Computed values

Task: estimate the PBEsol on rescaled r²SCAN geometries result for a free-standing 1.15 nm diameter [100] nanowire of PtAl2 (Fm-3m) (36 atoms per repeat, as Al24Pt12) (remark: partly reconstructed from the ideal cut).
Answer: N(E_F) 0.287 states/(eV atom)

Q: What does r2SCAN give for interstitially incorporated In in amorphous HfO2 (+2 charge state, Fermi level at the middle of the gap, averaged over supercells using the most stable site in each) (remark: not checked against measurements; a learned potential made the glass; charge or spin leaves the guest in some cells; the glass settled further in some cells)?
A: The solution energy referenced to bulk In is 1.16 eV and the solution energy relative to a free In atom is -1.23 eV.

Task: estimate the HSE06 (partly with r²SCAN force constants) + T-matrix result for a Cl substitutional on N in BN (boron nitride) (F-43m) (+1 charge state with 1 unpaired e⁻) (remark: not checked against measurements; the defect's scattering is probably a little low; a charged defect's resonance can depend on the cell's size; leaves out scattering by the defect's spin or reorientation).
Answer: lowest resonant phonon-scattering frequency, sharp or broad, from the scattering phase shifts 11 THz

Task: estimate the r2SCAN result for an O atom (bonded to 4 In; 3.00 Å from the defect) at interstitial H (charge +1; as a hydroxyl; nearest metals In at 2.6 Å, In at 2.6 Å, Ga at 2.6 Å, Ga at 2.7 Å and In at 3.0 Å) in amorphous In-Ga-Zn-O (In:Ga:Zn = 3:2:1) (remark: such values missed their lab check; a learned potential made the glass).
Answer: nuclear quadrupole coupling constant C_Q of ¹⁷O 1.09 MHz and η_Q 0.41

Task: estimate the r2SCAN result for a C interstitial in RhSi (rhodium monosilicide) (Pnma) (lowest-energy site, C coordinated by 3 Si and 2 Rh, host Si pushed off lattice sites).
Answer: lowest of the three local vibrational mode energies of C (host atoms fixed) 51 meV, C vibrational energy ħω (middle of three modes, frozen host lattice) 72 meV and energy of the highest of the three local vibrational modes of C in a frozen host lattice 105 meV

Task: estimate the r²SCAN+rVV10 result for the reaction AsH2C(CH3)3(g) → AsH2* + C(CH3)3* (dissociative adsorption; AsH2 goes to the Ga atom and C(CH3)3 to the Sb atom) at two bonded surface atoms (bare Ga and bare Sb) on clean (110) surface of GaSb (1.58 nm² supercell).
Answer: As-Ga bond length of the newly formed bond in the product 2.46 Å and C-Sb bond length of the newly formed bond in the product 2.24 Å

Q: What does DD-RSH-CAM give for an Ar interstitial in HfSiO4 (hafnium orthosilicate) (I41/amd) (remark: the guest may have taken a host atom's site)?
A: The nearest-neighbour Ar–Hf distance, charge state +2 is 2.51 Å.

Task: estimate the rev-vdW-DF2 result for the reaction Ti(CH3CH(CH3)O)3* → Ti(CH3CH(CH3)O)2* + CH3CH(CH3)O* on Si/Ti-terminated C54-TiSi2(131) (axes a < b < c) (remark: the barrier may be too low, as DFT didn't follow the whole path).
Answer: stretched Ti-O bond length in the TS geometry (bond breaking) 2.70 Å, ν‡ (magnitude of the imaginary frequency, fixed slab) 60 cm-1, net adsorbate charge at the transition state from Bader analysis -0.14 e and zero-point energy contribution to the forward activation barrier -0.01 eV